First-principles data

MoNbW2 (space group Immm), (010) surface, 9.0 Å thin film
functional: HSE06 hybrid DFT
work function Φ: 4.63 eV

Y2ZnAl (space group Fm-3m), (110) surface, 12.6 Å film
functional: r2SCAN meta-GGA
work function Φ: 3.70 eV

Al2Ba3GeSi (space group Imm2), (100) surface, 10.7 Å thin film
functional: r2SCAN meta-GGA
work function Φ: 2.92 eV

AgIn3 (space group P-6m2), (11-20) surface, 8.1 Å thin film
functional: AM05
remark: doubtful: the cells may differ in a second way, such as a distortion that only some of them made, so their differences needn't come from the stated change
work function Φ: 3.76 eV

Sc2Te4Y (space group C2/m), (001) surface, 6.4 Å thin film
functional: r2SCAN meta-GGA
work function Φ: 4.92 eV

GeSi2Ti2V (space group Cmmm), (010) surface, 6.4 Å thin film
functional: r2SCAN meta-GGA
remark: doubtful
work function Φ: 3.70 eV

Cu2Pd2Sn (space group C2/m), (010) surface, 8.0 Å thin film
functional: optB88-vdW
work function Φ: 4.78 eV

N3Ti4 (space group I4/mmm), (100) surface, 10.4 Å thin film
functional: GGA-PBEsol
work function Φ: 3.10 eV

HfS2Se2V, 2D sheet
functional: HSE06 hybrid DFT
work function Φ: 5.92 eV

Sb4Se3Te3, Pb substituting for Sb (site 2 of 4) in a sheet, 1 in 8
functional: GGA-PBEsol
remark: doubtful
work function Φ: 5.26 eV

CoO6PtSr2, slab cut parallel to the (100) plane, ~8 Å thick
functional: r2SCAN meta-GGA
remark: doubtful
work function Φ: 5.47 eV

Ag3BaSn (space group I4mm), (100) surface, 9.9 Å thin film
functional: HSE06 hybrid DFT
work function Φ: 3.45 eV

GeHfMo (space group Pnma), (001) surface, 12.4 Å thin film
functional: HISS+SOC
work function Φ: 4.45 eV

In2TaTi3 (space group P4/mmm), (110) surface, 9.3 Å thin film
functional: rVV10
work function Φ: 4.60 eV

Ga2SrYZn2 (space group P-3m1), (11-20) surface, 6.7 Å thin film
functional: r²SCAN+SOC
work function Φ: 3.89 eV

FeSbSe (space group P2_1/c), (010) surface, 9.0 Å thin film
functional: GGA-PBEsol
work function Φ: 4.70 eV

FeMn2 (space group C2/m), (100) surface, 17.3 Å thin film
functional: GGA-PBEsol
work function Φ: 4.52 eV

MoCoGe (space group Pnma), (001) surface, 13.9 Å film
functional: r2SCAN meta-GGA
work function Φ: 4.43 eV

C2Ga2Nb3V (space group P3m1), (11-20) surface, 7.7 Å thin film
functional: r2SCAN meta-GGA
work function Φ: 3.59 eV

CrRbSe2 (space group R-3m), (11-20) surface, 5.7 Å thin film
functional: r2SCAN meta-GGA
work function Φ: 3.54 eV

CrLiSe2 (space group P-3m1), (11-20) surface, 10.9 Å thin film
functional: GGA-PBEsol
work function Φ: 4.76 eV

Ni2Pd (space group P-3m1), (10-11) surface, 8.8 Å thin film
functional: r2SCAN meta-GGA
work function Φ: 4.62 eV

Co6FeNi2, slab cut parallel to the (001) plane, ca. 10 Å thick, in the ordered crystal's own setting
functional: HSE06 hybrid DFT
work function Φ: 3.90 eV

Bi3Se3Te (space group P2_1/m), (010) surface, 6.1 Å thin film
functional: r2SCAN meta-GGA
work function Φ: 4.56 eV

AsBaF (space group Cmcm), (001) surface, 4.3 Å thin film
functional: vdW-DF
work function Φ: 3.16 eV

Al5Ni3Pt2 (space group P4/mmm), (101) surface, 8.7 Å thin film
functional: HSE06 hybrid DFT
work function Φ: 4.21 eV

AlAu2Ca2, slab cut parallel to the (100) plane, film thickness ~15 Å, plane indexed on the ordered lattice, Hg replacing the outermost Au atoms
functional: vdW-DF-C09
work function Φ: 1.84 eV

Cu4Ni2Y (space group I4/mmm), (101) surface, 7.6 Å thin film
functional: DFT-LDA
work function Φ: 4.90 eV

Co2NiW (space group I4/mmm), (100) surface, 7.2 Å thin film
functional: HSE06 hybrid DFT
work function Φ: 4.68 eV

TaVW4 (space group P4/mmm), (110) surface, 8.9 Å thin film
functional: GGA-PBEsol
work function Φ: 4.82 eV

O4TiV (space group Pmma), (100) surface, 7.6 Å thin film
functional: GGA-PBEsol
work function Φ: 4.85 eV

AsMgPd2 (space group Cmcm), (001) surface, 7.2 Å thin film
functional: r2SCAN meta-GGA
work function Φ: 4.16 eV